When SnTaHfTe₆ [P3m1, no. 156] is calculated with LDA (remark: doubtful: it includes the strain energy of another functional's geometry), the formation energy from the elements is -0.35 eV/atom.